Computed values

r2SCAN+rVV10 gives an unsupported (011) nanosheet comprising 8 cationic layers of m-Hf0.5Zr0.5O2 (P21/c) (Hf and Zr in alternate planes, with 2 H2O taken up on each face per 38 Å² cell) (remark: not checked against measurements; sensitive to the arrangement of H) an effective coordination number (ECN) in cation layer 1, counting from the face with higher E_vac of 6.1, an effective coordination number (ECN) in cation layer 2, counting from the face with higher E_vac of 6.7, an effective coordination number (ECN) in cation layer 3, counting from the face with higher E_vac of 6.7, an effective coordination number (ECN) in cation layer 4, counting from the face with higher E_vac of 6.7, an effective coordination number (ECN) in cation layer 5, counting from the face with higher E_vac of 6.7 and an effective coordination number (ECN) in cation layer 6, counting from the face with higher E_vac of 6.7.
r2SCAN+rVV10 gives a c-HfO2 (110) slab in vacuum (Fm-3m, 3 cation layers) (bare, held to its symmetry) (remark: not checked against measurements; keeps its phase only while its symmetry is held) an effective CN in cation plane 1, numbered from the surface inward and averaged over both faces of 5.9 and an effective CN in cation plane 2, numbered from the surface inward and averaged over both faces of 8.0.
r2SCAN+rVV10 predicts that a free-standing (100) film of 6 cation layers cut from polar orthorhombic (Pca21) ZrO2 (polar axis c, with 1 HCl taken up on each face per 26 Å² cell) (remark: not checked against measurements) has an effective CN in cation plane 1, numbered from the surface inward and averaged over both faces of 6.0, an effective CN in cation plane 2, numbered from the surface inward and averaged over both faces of 6.5 and an effective CN in cation plane 3, numbered from the surface inward and averaged over both faces of 6.6.